Relaxed structures from a DFT study of the reaction N-H* + GeMe4 → N-GeMe3* + CH4 (first ligand exchange) on β-Si3N4(0001) with 6.0 NH2 and 6.0 NH per nm²

They can include metastable forms, forms that only their symmetry keeps from distorting, and reference structures, such as a clean host or a free molecule. Many lattices were held, and may come from another functional. Learned potentials proposed many of the starting structures, and made any amorphous part.

A slab (4 C, 1 Ge, 57 H, 69 N and 45 Si atoms), relaxed in r2SCAN+rVV10 with the first 60 atoms held:
176
Lattice="13.1581 0 0 -6.5791 11.3953 0 0 0 27.5" pbc="T T F"
H 10.907 0.976 6
H 6.859 1.361 6
H 1.971 1.461 6
H 4.328 4.775 6
H 0.28 5.159 6
H 8.55 5.26 6
H -2.251 8.573 6
H 6.859 8.958 6
H 1.971 9.058 6
H 4.546 1.866 6.36
H -0.657 2.727 6.36
H 9.269 3.005 6.359
H -2.033 5.664 6.36
H 5.922 6.525 6.36
H 2.689 6.803 6.359
H 4.546 9.463 6.36
H -0.657 10.323 6.36
H -3.89 10.602 6.359
N 8.772 0 7.197
Si 10.487 0.212 7.197
Si 7.731 1.379 7.197
Si 1.52 2.207 7.197
N -0.203 2.392 7.197
N 4.609 2.426 7.197
N 8.752 2.779 7.197
N 2.193 3.798 7.197
Si 3.908 4.011 7.197
Si 1.152 5.177 7.197
Si 8.099 6.006 7.197
N -1.97 6.225 7.197
N 6.376 6.191 7.197
N 2.173 6.577 7.197
N -4.386 7.597 7.197
Si -2.672 7.809 7.197
Si 7.731 8.975 7.197
Si 1.52 9.804 7.197
N -0.203 9.989 7.197
N 4.609 10.023 7.197
N -4.406 10.375 7.197
N 4.386 0 8.649
N 10.985 1.02 8.649
N 1.97 1.372 8.649
N 6.783 1.406 8.649
Si 5.059 1.591 8.649
Si -1.152 2.42 8.649
Si 9.251 3.586 8.649
N -2.193 3.799 8.649
N 4.406 4.818 8.649
N 0.203 5.205 8.649
N 8.549 5.171 8.649
Si -1.52 5.389 8.649
Si 5.427 6.218 8.649
Si 2.672 7.384 8.649
N 4.386 7.597 8.649
N -2.173 8.617 8.649
N 1.97 8.969 8.649
N 6.782 9.003 8.649
Si 5.059 9.188 8.649
Si -1.152 10.017 8.649
Si -3.908 11.183 8.649
N 8.773 0 10.133
Si 10.494 0.2 10.102
Si 7.739 1.39 10.102
Si 1.506 2.207 10.101
N -0.219 2.392 10.093
N 4.617 2.413 10.093
N 8.76 2.792 10.094
N 2.193 3.798 10.131
Si 3.914 3.998 10.101
Si 1.159 5.188 10.101
Si 8.085 6.006 10.102
N -1.962 6.212 10.094
N 6.361 6.19 10.094
N 2.181 6.59 10.092
N -4.386 7.597 10.131
Si -2.665 7.797 10.102
Si 7.738 8.987 10.102
Si 1.506 9.804 10.1
N -0.219 9.989 10.094
N 4.618 10.01 10.094
N -4.398 10.389 10.094
N 4.386 -0.001 11.646
N 10.991 1.002 11.556
N 1.951 1.375 11.555
N 6.795 1.419 11.555
Si 5.075 1.586 11.554
Si -1.163 2.409 11.554
Si 9.246 3.601 11.556
N -2.193 3.799 11.645
N 4.413 4.8 11.555
N 0.215 5.218 11.554
N 8.531 5.174 11.555
Si -1.504 5.385 11.555
Si 5.417 6.207 11.556
Si 2.669 7.399 11.552
N 4.387 7.597 11.646
N -2.167 8.599 11.556
N 1.952 8.972 11.553
N 6.795 9.017 11.557
Si 5.075 9.184 11.556
Si -1.163 10.005 11.555
Si -3.912 11.197 11.555
N -0.156 2.427 12.934
N 4.556 2.449 12.934
N 8.757 2.721 12.937
N 6.423 6.219 12.938
N -2.017 6.25 12.937
N 2.182 6.514 12.93
N -0.157 10.021 12.937
N 4.559 10.047 12.938
N -4.403 10.32 12.937
Si 10.478 0.226 13.019
Si 7.724 1.362 13.019
Si 1.537 2.208 13.017
Si 3.897 4.024 13.016
Si 1.146 5.158 13.014
Si 8.117 6.007 13.018
Si -2.681 7.824 13.019
Si 7.724 8.959 13.019
Si 1.538 9.803 13.015
N 2.194 3.796 13.182
N -4.385 7.597 13.183
N 2.193 11.393 13.192
H 4.128 1.816 13.611
H 9.517 2.673 13.618
H -0.491 3.113 13.612
H -2.439 5.617 13.617
H 2.944 6.463 13.609
H 6.086 6.902 13.618
H 4.129 9.41 13.612
H -3.642 10.271 13.618
H -0.494 10.707 13.614
N 10.931 1.137 14.416
N 6.709 1.304 14.416
N 2.097 1.372 14.421
N 4.341 4.926 14.422
N 0.143 5.096 14.421
N 8.683 5.173 14.422
N -2.239 8.726 14.425
N 2.1 8.943 14.403
N 6.72 8.89 14.425
H 1.789 0.418 14.549
H 11.913 1.357 14.516
H 6.026 2.045 14.51
H 5.322 5.137 14.55
H -0.528 5.843 14.546
H 1.794 7.982 14.491
H 8.371 4.221 14.558
H -1.258 8.935 14.558
H 6.046 9.633 14.554
H 10.542 0.796 15.285
H 7.198 1.143 15.286
H 2.031 1.903 15.28
H 3.916 4.602 15.281
H 0.637 4.893 15.28
H 8.627 5.709 15.278
H -2.67 8.407 15.283
H 7.213 8.683 15.284
H 2.004 9.44 15.277
H 3.827 10.177 16.234
H 0.362 10.498 16.212
H 8.963 1.774 16.444
C 3.729 10.141 17.321
C 0.488 10.346 17.286
C 8.859 1.606 17.519
H 0.444 9.273 17.49
H 3.677 9.089 17.613
H 4.631 10.575 17.761
H -0.358 10.823 17.789
H 7.966 2.134 17.862
H 9.729 2.051 18.011
Ge 2.155 11.103 17.978
C 2.122 10.937 19.924
H 2.039 9.888 20.215
H 7.849 0.083 20.342
H 3.037 11.343 20.362

A slab (4 C, 1 Ge, 57 H, 69 N and 45 Si atoms), relaxed in r2SCAN+rVV10 with the first 60 atoms held:
176
Lattice="13.1581 0 0 -6.5791 11.3953 0 0 0 27.5" pbc="T T F"
H 10.907 0.976 6
H 6.859 1.361 6
H 1.971 1.461 6
H 4.328 4.775 6
H 0.28 5.159 6
H 8.55 5.26 6
H -2.251 8.573 6
H 6.859 8.958 6
H 1.971 9.058 6
H 4.546 1.866 6.36
H -0.657 2.727 6.36
H 9.269 3.005 6.359
H -2.033 5.664 6.36
H 5.922 6.525 6.36
H 2.689 6.803 6.359
H 4.546 9.463 6.36
H -0.657 10.323 6.36
H -3.89 10.602 6.359
N 8.772 0 7.197
Si 10.487 0.212 7.197
Si 7.731 1.379 7.197
Si 1.52 2.207 7.197
N -0.203 2.392 7.197
N 4.609 2.426 7.197
N 8.752 2.779 7.197
N 2.193 3.798 7.197
Si 3.908 4.011 7.197
Si 1.152 5.177 7.197
Si 8.099 6.006 7.197
N -1.97 6.225 7.197
N 6.376 6.191 7.197
N 2.173 6.577 7.197
N -4.386 7.597 7.197
Si -2.672 7.809 7.197
Si 7.731 8.975 7.197
Si 1.52 9.804 7.197
N -0.203 9.989 7.197
N 4.609 10.023 7.197
N -4.406 10.375 7.197
N 4.386 0 8.649
N 10.985 1.02 8.649
N 1.97 1.372 8.649
N 6.783 1.406 8.649
Si 5.059 1.591 8.649
Si -1.152 2.42 8.649
Si 9.251 3.586 8.649
N -2.193 3.799 8.649
N 4.406 4.818 8.649
N 0.203 5.205 8.649
N 8.549 5.171 8.649
Si -1.52 5.389 8.649
Si 5.427 6.218 8.649
Si 2.672 7.384 8.649
N 4.386 7.597 8.649
N -2.173 8.617 8.649
N 1.97 8.969 8.649
N 6.782 9.003 8.649
Si 5.059 9.188 8.649
Si -1.152 10.017 8.649
Si -3.908 11.183 8.649
Si 10.493 0.199 10.102
Si 7.739 1.389 10.103
Si 1.505 2.208 10.101
N -0.219 2.392 10.092
N 4.618 2.413 10.093
N 8.76 2.791 10.093
N 2.193 3.799 10.13
Si 3.915 3.998 10.101
Si 1.159 5.189 10.1
Si 8.085 6.007 10.101
N -1.962 6.212 10.093
N 6.36 6.19 10.094
N 2.182 6.591 10.092
N -4.386 7.597 10.132
Si -2.664 7.798 10.101
Si 7.737 8.987 10.101
Si 1.505 9.801 10.108
N -0.22 9.988 10.094
N 4.615 10.008 10.095
N -4.399 10.388 10.092
N 2.193 11.393 10.135
N 4.384 0.001 11.64
N 10.991 1 11.555
N 1.951 1.373 11.552
N 6.796 1.421 11.557
Si 5.077 1.585 11.554
Si -1.164 2.408 11.553
Si 9.247 3.602 11.554
N -2.192 3.799 11.642
N 4.415 4.797 11.556
N 0.216 5.221 11.553
N 8.529 5.174 11.555
Si -1.505 5.386 11.554
Si 5.418 6.205 11.556
Si 2.669 7.4 11.551
N 4.387 7.596 11.647
N -2.166 8.6 11.554
N 1.941 8.968 11.568
N 6.792 9.019 11.555
Si 5.073 9.184 11.557
Si -1.164 10.008 11.556
Si -3.912 11.197 11.552
N -0.154 2.43 12.929
N 4.563 2.445 12.938
N 8.762 2.723 12.934
N 6.42 6.217 12.941
N -2.019 6.252 12.934
N 2.204 6.491 12.927
N -0.163 10.042 12.938
N 4.548 10.045 12.939
N -4.403 10.32 12.933
Si 10.474 0.23 13.021
Si 7.726 1.367 13.021
Si 1.537 2.203 13.016
Si 3.9 4.016 13.014
Si 1.147 5.147 13.012
Si 8.116 6.006 13.019
Si -2.685 7.824 13.016
Si 7.723 8.961 13.016
Si 1.529 9.807 13.043
N 8.77 0.001 13.199
N 2.197 3.789 13.179
N 8.768 7.596 13.182
H 4.138 1.811 13.617
H 9.523 2.673 13.614
H -0.49 3.111 13.611
H -2.437 5.618 13.617
H 2.992 6.387 13.571
H 6.087 6.906 13.617
H 4.12 9.41 13.614
H -3.642 10.269 13.613
H -0.507 10.724 13.614
H 1.884 7.897 14.189
N 10.939 1.147 14.406
N 6.729 1.323 14.435
N 2.095 1.368 14.42
N 4.336 4.924 14.421
N 0.144 5.091 14.416
N 8.686 5.174 14.421
N -2.247 8.736 14.413
N 2.025 8.888 14.404
N 6.715 8.903 14.417
H 11.923 1.366 14.494
H 6.059 2.074 14.541
H 5.317 5.139 14.548
H -0.521 5.843 14.541
H -1.27 8.962 14.543
H 6.051 9.656 14.539
H 1.789 0.413 14.55
H 8.384 4.22 14.563
H 10.564 0.798 15.277
H 7.253 1.179 15.289
H 2.035 1.899 15.279
H 3.917 4.592 15.281
H 0.646 4.897 15.273
H 8.658 5.712 15.277
H -2.687 8.449 15.277
H 7.193 8.679 15.28
H -0.226 10.643 16.118
H 5.226 7.209 16.187
Ge 1.851 9.126 16.22
H 2.838 6.79 16.413
H 4.196 10.134 16.385
H 6.617 6.195 16.621
H 1.114 6.78 16.837
H -0.632 9.05 16.783
C 0.117 9.844 16.779
H 2.958 11.351 16.794
C 3.25 10.304 16.905
C 5.801 6.802 17.017
C 2.054 7.326 16.952
H 5.161 6.182 17.645
H 6.209 7.618 17.614
H 0.199 10.241 17.795
H 2.311 7.356 18.014
H 3.398 10.114 17.971

A slab (4 C, 1 Ge, 57 H, 69 N and 45 Si atoms), relaxed in r2SCAN+rVV10 with the first 60 atoms held:
176
Lattice="13.1581 0 0 -6.5791 11.3953 0 0 0 27.5" pbc="T T F"
H 10.907 0.976 6
H 6.859 1.361 6
H 1.971 1.461 6
H 4.328 4.775 6
H 0.28 5.159 6
H 8.55 5.26 6
H -2.251 8.573 6
H 6.859 8.958 6
H 1.971 9.058 6
H 4.546 1.866 6.36
H -0.657 2.727 6.36
H 9.269 3.005 6.359
H -2.033 5.664 6.36
H 5.922 6.525 6.36
H 2.689 6.803 6.359
H 4.546 9.463 6.36
H -0.657 10.323 6.36
H -3.89 10.602 6.359
N 8.772 0 7.197
Si 10.487 0.212 7.197
Si 7.731 1.379 7.197
Si 1.52 2.207 7.197
N -0.203 2.392 7.197
N 4.609 2.426 7.197
N 8.752 2.779 7.197
N 2.193 3.798 7.197
Si 3.908 4.011 7.197
Si 1.152 5.177 7.197
Si 8.099 6.006 7.197
N -1.97 6.225 7.197
N 6.376 6.191 7.197
N 2.173 6.577 7.197
N -4.386 7.597 7.197
Si -2.672 7.809 7.197
Si 7.731 8.975 7.197
Si 1.52 9.804 7.197
N -0.203 9.989 7.197
N 4.609 10.023 7.197
N -4.406 10.375 7.197
N 4.386 0 8.649
N 10.985 1.02 8.649
N 1.97 1.372 8.649
N 6.783 1.406 8.649
Si 5.059 1.591 8.649
Si -1.152 2.42 8.649
Si 9.251 3.586 8.649
N -2.193 3.799 8.649
N 4.406 4.818 8.649
N 0.203 5.205 8.649
N 8.549 5.171 8.649
Si -1.52 5.389 8.649
Si 5.427 6.218 8.649
Si 2.672 7.384 8.649
N 4.386 7.597 8.649
N -2.173 8.617 8.649
N 1.97 8.969 8.649
N 6.782 9.003 8.649
Si 5.059 9.188 8.649
Si -1.152 10.017 8.649
Si -3.908 11.183 8.649
N 8.773 0 10.133
Si 10.494 0.2 10.102
Si 7.739 1.39 10.101
Si 1.505 2.208 10.101
N -0.219 2.392 10.094
N 4.617 2.413 10.094
N 8.76 2.792 10.094
N 2.193 3.798 10.131
Si 3.914 3.998 10.101
Si 1.159 5.189 10.102
Si 8.085 6.006 10.102
N -1.961 6.211 10.094
N 6.36 6.19 10.093
N 2.18 6.59 10.093
N -4.386 7.597 10.132
Si -2.665 7.797 10.101
Si 7.739 8.987 10.101
Si 1.506 9.805 10.1
N -0.219 9.988 10.093
N 4.618 10.01 10.094
N -4.399 10.389 10.094
N 4.386 0 11.644
N 10.993 1.001 11.557
N 1.951 1.376 11.556
N 6.796 1.421 11.555
Si 5.076 1.586 11.554
Si -1.163 2.409 11.556
Si 9.246 3.602 11.556
N -2.193 3.798 11.646
N 4.413 4.8 11.554
N 0.216 5.22 11.556
N 8.529 5.174 11.557
Si -1.505 5.385 11.556
Si 5.416 6.207 11.554
Si 2.667 7.4 11.553
N 4.386 7.597 11.645
N -2.166 8.598 11.555
N 1.95 8.972 11.554
N 6.795 9.018 11.555
Si 5.076 9.183 11.554
Si -1.164 10.005 11.554
Si -3.911 11.199 11.554
N -0.157 2.425 12.938
N 4.559 2.448 12.936
N 8.757 2.723 12.938
N -2.021 6.248 12.937
N 6.421 6.225 12.935
N 2.181 6.52 12.935
N -0.159 10.023 12.935
N 4.557 10.045 12.935
N -4.4 10.321 12.936
Si 10.477 0.225 13.019
Si 7.725 1.363 13.018
Si 1.537 2.21 13.018
Si 3.898 4.021 13.015
Si 1.146 5.162 13.018
Si 8.115 6.008 13.019
Si -2.682 7.823 13.017
Si 7.727 8.961 13.015
Si 1.534 9.808 13.014
N 8.773 -0.001 13.181
N 2.194 3.799 13.181
N -4.386 7.597 13.181
H 4.132 1.815 13.615
H 9.516 2.674 13.62
H -0.493 3.108 13.619
H -2.444 5.615 13.618
H 2.947 6.468 13.608
H 6.084 6.913 13.61
H 4.128 9.407 13.608
H -3.639 10.269 13.615
H -0.493 10.71 13.613
N 10.922 1.123 14.427
N 6.721 1.292 14.423
N 2.099 1.376 14.423
N 4.351 4.921 14.42
N 0.145 5.098 14.426
N 8.67 5.176 14.428
N -2.237 8.728 14.42
N 6.721 8.9 14.421
N 2.087 8.966 14.418
H 1.797 0.418 14.543
H 11.903 1.34 14.54
H 6.044 2.033 14.545
H 8.364 4.219 14.547
H 5.337 5.113 14.536
H -0.532 5.842 14.538
H 1.761 8.016 14.538
H -1.256 8.946 14.534
H 6.062 9.658 14.541
H 10.523 0.768 15.287
H 7.218 1.094 15.282
H 2.017 1.903 15.282
H 3.941 4.58 15.281
H 0.653 4.934 15.286
H 8.57 5.703 15.287
H -2.643 8.389 15.282
H 7.219 8.709 15.281
H 2.007 9.492 15.279
H 2.802 6.584 16.005
H 4.295 9.488 16.022
H 5.991 6.754 16.076
C 2.697 6.757 17.078
C 4.398 9.475 17.109
C 5.881 6.643 17.157
H 1.81 7.372 17.253
H 5.787 5.581 17.396
H 5.352 9.936 17.38
H 3.593 10.073 17.546
H 2.552 5.795 17.578
H 6.782 7.026 17.645
Ge 4.306 7.633 17.759
C 4.256 7.648 19.714
H 4.228 6.629 20.108
H 5.141 8.146 20.116
H 3.371 8.179 20.071

A slab (4 C, 1 Ge, 57 H, 69 N and 45 Si atoms), relaxed in r2SCAN+rVV10 with the first 60 atoms held:
176
Lattice="13.1581 0 0 -6.5791 11.3953 0 0 0 27.5" pbc="T T F"
H 10.907 0.976 6
H 6.859 1.361 6
H 1.971 1.461 6
H 4.328 4.775 6
H 0.28 5.159 6
H 8.55 5.26 6
H -2.251 8.573 6
H 6.859 8.958 6
H 1.971 9.058 6
H 4.546 1.866 6.36
H -0.657 2.727 6.36
H 9.269 3.005 6.359
H -2.033 5.664 6.36
H 5.922 6.525 6.36
H 2.689 6.803 6.359
H 4.546 9.463 6.36
H -0.657 10.323 6.36
H -3.89 10.602 6.359
N 8.772 0 7.197
Si 10.487 0.212 7.197
Si 7.731 1.379 7.197
Si 1.52 2.207 7.197
N -0.203 2.392 7.197
N 4.609 2.426 7.197
N 8.752 2.779 7.197
N 2.193 3.798 7.197
Si 3.908 4.011 7.197
Si 1.152 5.177 7.197
Si 8.099 6.006 7.197
N -1.97 6.225 7.197
N 6.376 6.191 7.197
N 2.173 6.577 7.197
N -4.386 7.597 7.197
Si -2.672 7.809 7.197
Si 7.731 8.975 7.197
Si 1.52 9.804 7.197
N -0.203 9.989 7.197
N 4.609 10.023 7.197
N -4.406 10.375 7.197
N 4.386 0 8.649
N 10.985 1.02 8.649
N 1.97 1.372 8.649
N 6.783 1.406 8.649
Si 5.059 1.591 8.649
Si -1.152 2.42 8.649
Si 9.251 3.586 8.649
N -2.193 3.799 8.649
N 4.406 4.818 8.649
N 0.203 5.205 8.649
N 8.549 5.171 8.649
Si -1.52 5.389 8.649
Si 5.427 6.218 8.649
Si 2.672 7.384 8.649
N 4.386 7.597 8.649
N -2.173 8.617 8.649
N 1.97 8.969 8.649
N 6.782 9.003 8.649
Si 5.059 9.188 8.649
Si -1.152 10.017 8.649
Si -3.908 11.183 8.649
N 8.772 -0.001 10.134
Si 10.494 0.2 10.1
Si 7.738 1.39 10.102
Si 1.506 2.208 10.101
N -0.218 2.392 10.092
N 4.618 2.413 10.095
N 8.759 2.792 10.093
N 2.194 3.798 10.132
Si 3.915 3.998 10.102
Si 1.16 5.189 10.101
Si 8.085 6.007 10.101
N -1.961 6.212 10.094
N 6.36 6.191 10.094
N 2.182 6.59 10.093
N -4.386 7.598 10.133
Si -2.665 7.797 10.101
Si 7.738 8.988 10.101
Si 1.506 9.804 10.101
N -0.219 9.989 10.094
N 4.617 10.009 10.094
N -4.399 10.389 10.094
N 4.385 0 11.646
N 10.993 1.003 11.552
N 1.953 1.375 11.555
N 6.795 1.418 11.557
Si 5.076 1.587 11.556
Si -1.163 2.41 11.552
Si 9.245 3.601 11.555
N -2.194 3.799 11.645
N 4.414 4.801 11.556
N 0.216 5.219 11.554
N 8.533 5.174 11.554
Si -1.503 5.386 11.555
Si 5.418 6.207 11.556
Si 2.669 7.399 11.554
N 4.387 7.598 11.649
N -2.166 8.6 11.555
N 1.951 8.972 11.555
N 6.794 9.018 11.555
Si 5.074 9.186 11.557
Si -1.164 10.006 11.555
Si -3.912 11.197 11.556
N -0.152 2.434 12.93
N 4.564 2.451 12.939
N 8.752 2.725 12.935
N -2.015 6.25 12.937
N 6.425 6.218 12.937
N 2.181 6.516 12.934
N -0.159 10.023 12.936
N 4.555 10.051 12.94
N -4.403 10.319 12.937
Si 10.474 0.234 13.016
Si 7.722 1.363 13.022
Si 1.54 2.209 13.017
Si 3.901 4.025 13.019
Si 1.147 5.158 13.014
Si 8.119 6.006 13.017
Si -2.679 7.823 13.017
Si 7.726 8.955 13.016
Si 1.534 9.806 13.017
N 8.772 -0.001 13.191
N 2.197 3.797 13.183
N -4.383 7.595 13.181
H 4.144 1.818 13.621
H 9.515 2.671 13.612
H -0.481 3.132 13.599
H -2.441 5.616 13.615
H 2.947 6.457 13.608
H 6.091 6.903 13.618
H 4.109 9.418 13.606
H -3.643 10.271 13.618
H -0.495 10.708 13.615
N 10.929 1.169 14.391
N 6.724 1.292 14.43
N 2.092 1.371 14.424
N 4.339 4.933 14.422
N 0.142 5.086 14.418
N 8.684 5.173 14.421
N -2.239 8.727 14.423
N 2.09 8.948 14.41
N 6.711 8.88 14.411
H 1.778 0.417 14.545
H 11.905 1.419 14.477
H 1.8 7.982 14.489
H 6.016 9.609 14.505
H 6.054 2.037 14.567
H 8.377 4.219 14.556
H 5.319 5.148 14.554
H -0.531 5.828 14.552
H -1.259 8.941 14.552
H 10.532 0.89 15.276
H 7.217 1.069 15.285
H 2.009 1.898 15.284
H 3.906 4.622 15.281
H 0.63 4.862 15.275
H 8.628 5.708 15.278
H -2.667 8.403 15.28
H 7.192 8.714 15.286
H 1.978 9.438 15.288
H 4.301 8.365 16.043
H 6.003 11.185 16.117
H 2.589 11.169 16.194
C 4.3 8.386 17.135
C 5.956 11.141 17.206
C 2.73 11.181 17.279
H 5.167 7.825 17.494
H 3.397 7.88 17.487
H 9.355 0.827 17.608
H 12.555 0.769 17.593
H 6.847 10.621 17.57
H 1.853 10.717 17.74
Ge 4.349 10.212 17.82
C 4.38 10.163 19.775
H 5.261 9.621 20.127
H 3.491 9.66 20.162
H 4.411 11.174 20.19

A slab (4 C, 1 Ge, 57 H, 69 N and 45 Si atoms), relaxed in r2SCAN+rVV10 with the first 60 atoms held:
176
Lattice="13.1581 0 0 -6.5791 11.3953 0 0 0 27.5" pbc="T T F"
H 10.907 0.976 6
H 6.859 1.361 6
H 1.971 1.461 6
H 4.328 4.775 6
H 0.28 5.159 6
H 8.55 5.26 6
H -2.251 8.573 6
H 6.859 8.958 6
H 1.971 9.058 6
H 4.546 1.866 6.36
H -0.657 2.727 6.36
H 9.269 3.005 6.359
H -2.033 5.664 6.36
H 5.922 6.525 6.36
H 2.689 6.803 6.359
H 4.546 9.463 6.36
H -0.657 10.323 6.36
H -3.89 10.602 6.359
N 8.772 0 7.197
Si 10.487 0.212 7.197
Si 7.731 1.379 7.197
Si 1.52 2.207 7.197
N -0.203 2.392 7.197
N 4.609 2.426 7.197
N 8.752 2.779 7.197
N 2.193 3.798 7.197
Si 3.908 4.011 7.197
Si 1.152 5.177 7.197
Si 8.099 6.006 7.197
N -1.97 6.225 7.197
N 6.376 6.191 7.197
N 2.173 6.577 7.197
N -4.386 7.597 7.197
Si -2.672 7.809 7.197
Si 7.731 8.975 7.197
Si 1.52 9.804 7.197
N -0.203 9.989 7.197
N 4.609 10.023 7.197
N -4.406 10.375 7.197
N 4.386 0 8.649
N 10.985 1.02 8.649
N 1.97 1.372 8.649
N 6.783 1.406 8.649
Si 5.059 1.591 8.649
Si -1.152 2.42 8.649
Si 9.251 3.586 8.649
N -2.193 3.799 8.649
N 4.406 4.818 8.649
N 0.203 5.205 8.649
N 8.549 5.171 8.649
Si -1.52 5.389 8.649
Si 5.427 6.218 8.649
Si 2.672 7.384 8.649
N 4.386 7.597 8.649
N -2.173 8.617 8.649
N 1.97 8.969 8.649
N 6.782 9.003 8.649
Si 5.059 9.188 8.649
Si -1.152 10.017 8.649
Si -3.908 11.183 8.649
N 8.772 0 10.134
Si 10.494 0.2 10.102
Si 7.738 1.391 10.102
Si 1.505 2.207 10.101
N -0.219 2.391 10.094
N 4.617 2.413 10.093
N 8.76 2.792 10.094
N 2.193 3.798 10.131
Si 3.914 3.998 10.101
Si 1.159 5.189 10.101
Si 8.085 6.006 10.101
N -1.961 6.212 10.094
N 6.361 6.19 10.094
N 2.181 6.591 10.093
N -4.385 7.597 10.132
Si -2.664 7.797 10.101
Si 7.738 8.987 10.101
Si 1.506 9.805 10.101
N -0.219 9.989 10.094
N 4.617 10.01 10.094
N -4.398 10.389 10.093
N 4.386 0 11.644
N 10.991 1.001 11.557
N 1.95 1.375 11.555
N 6.795 1.422 11.557
Si 5.075 1.587 11.554
Si -1.164 2.408 11.555
Si 9.247 3.6 11.555
N -2.193 3.798 11.645
N 4.412 4.801 11.555
N 0.216 5.219 11.555
N 8.531 5.173 11.555
Si -1.504 5.385 11.555
Si 5.417 6.206 11.555
Si 2.669 7.399 11.554
N 4.387 7.597 11.646
N -2.165 8.599 11.555
N 1.951 8.972 11.556
N 6.795 9.017 11.554
Si 5.075 9.184 11.555
Si -1.163 10.006 11.555
Si -3.912 11.198 11.554
N -0.157 2.425 12.935
N 4.552 2.449 12.933
N 8.76 2.721 12.936
N -2.017 6.249 12.937
N 6.423 6.22 12.936
N 2.181 6.518 12.934
N -0.158 10.025 12.937
N 4.556 10.047 12.936
N -4.401 10.32 12.935
Si 10.476 0.227 13.021
Si 7.722 1.365 13.021
Si 1.536 2.209 13.017
Si 3.896 4.025 13.016
Si 1.145 5.16 13.017
Si 8.117 6.006 13.017
Si -2.68 7.823 13.017
Si 7.727 8.958 13.015
Si 1.535 9.807 13.016
N 8.771 0 13.194
N 2.192 3.798 13.183
N -4.384 7.595 13.18
H 4.123 1.815 13.609
H 9.52 2.672 13.616
H -0.494 3.11 13.614
H -2.442 5.615 13.616
H 2.944 6.463 13.611
H 6.087 6.906 13.615
H 4.137 9.412 13.617
H -3.64 10.269 13.615
H -0.492 10.713 13.614
N 10.929 1.13 14.422
N 6.707 1.312 14.417
N 2.094 1.372 14.422
N 4.341 4.927 14.421
N 0.143 5.095 14.423
N 8.678 5.172 14.423
N -2.239 8.727 14.422
N 6.722 8.89 14.416
N 2.086 8.953 14.418
H 1.79 0.415 14.541
H 11.912 1.343 14.532
H 6.018 2.049 14.499
H 5.323 5.137 14.542
H -0.533 5.837 14.548
H 1.78 7.991 14.5
H -1.26 8.946 14.547
H 6.053 9.637 14.545
H 8.372 4.217 14.551
H 10.519 0.8 15.286
H 7.192 1.159 15.292
H 2.018 1.898 15.282
H 3.924 4.593 15.28
H 0.638 4.892 15.281
H 8.608 5.704 15.28
H -2.661 8.399 15.282
H 7.204 8.679 15.28
H 1.939 9.456 15.284
H 4.403 9.225 16.117
H 2.066 11.342 16.176
H 5.335 10.509 16.918
C 4.71 9.627 17.085
C 8.745 0.143 17.248
H 1.667 8.167 17.261
H 9.281 1.088 17.37
H 5.309 8.869 17.596
H 7.744 0.258 17.672
Ge 3.129 10.078 18.133
C 1.964 8.513 18.254
H 2.485 7.694 18.757
H 1.061 8.746 18.823
H 10.899 0.106 19.881
C 3.633 10.653 19.93
H 4.128 9.841 20.467
H 2.752 10.955 20.499
